Calculated properties

Calculations on monoclinic Sr₂CaYTe₄ in P2/m with r²SCAN+rVV10 yield an interband imaginary permittivity ε″ at 0.5 eV of 0.20, an interband imaginary permittivity ε″ at 0.75 eV of 0.51, an interband imaginary permittivity ε″ at 1 eV of 1.5, an interband imaginary permittivity ε″ at 1.25 eV of 0.76, an interband imaginary permittivity ε″ at 1.5 eV of 0.58 and an interband imaginary permittivity ε″ at 2 eV of 0.61. With r²SCAN+U, we obtain for tetragonal K₃Cu₂CoF₉ in P4/mmm a total magnetic moment per atom of 0.1 μB/atom. Calculations on monoclinic Ba₆Au₃Ga in P2₁/m with r2SCAN yield a DOS at the Fermi level (SOC included) of 0.73 per eV per atom. With r2SCAN, we obtain for tetragonal ScCoRh₂B in P4/mmm a real part of the dielectric function at 633 nm of 13 and an absorptive part ε_2 of the complex permittivity for 633 nm light of 27. With r²SCAN+rVV10, we obtain for Bi2AsSe in R-3m a Bader partial charge averaged over Bi sites of 0.73 e, a Bader partial charge averaged over As sites of -0.71 e and a Bader partial charge averaged over Se sites of -0.75 e. With r²SCAN+U, we obtain for monoclinic V₃O₅F in Pm a V/N of 10 Å³ per atom. Calculations on ScAlCr2O6 in R3 with r²SCAN+U yield a band gap pressure coefficient of 11.1 meV/GPa, a calculated hydrostatic deformation potential of the gap (dE_g/dlnV) of -2.52 eV, a calculated change in the smallest direct energy gap per unit volumetric strain of -2.64 eV, a relative change in magnetic moment per unit volumetric strain, (dM/M)/(dV/V) of 0.18 and a bulk modulus of elasticity of 226 GPa. With r2SCAN, we obtain for monoclinic NaY(SO₄)₂ in P2₁/m a Bader partial charge averaged over Na sites of 0.91 e, a Bader partial charge averaged over Y sites of 2.37 e, a Bader partial charge averaged over S sites of 4.10 e and a Bader partial charge averaged over O sites of -1.44 e. With r2SCAN, we obtain for hexagonal Mn₄AuGeC₂ in P6̄m2 a plasma frequency of 2.18 eV, an rms Fermi velocity ⟨v_F²⟩^(1/2) of 2.10 ×10⁵ m/s, a ρ_0 × λ of 26.6 ×10⁻¹⁶ Ω m², a lowest Drude plasma frequency of 1.53 eV, a maximum plasma energy ħω_p of 2.44 eV and a ρλ product along the best axis of 21.9 ×10⁻¹⁶ Ω m². Calculations on elpasolite Cs₂KGdCl₆ with r²SCAN+rVV10 yield an E above hull of 17 meV per atom, a cohesive energy per atom of 3.98 eV per atom and a theoretical density of 3.25 g cm⁻³. Calculations on Sc6AuBi2 in P-62m with r2SCAN yield a (ρλ)_max (worst transport axis) of 64.3 ×10⁻¹⁶ Ω m² and a degree of spin polarization of the current of 53 %. Calculations on Cs3Sr2F7 in I4/mmm with r2SCAN yield an electron band mass of 0.52 m_0.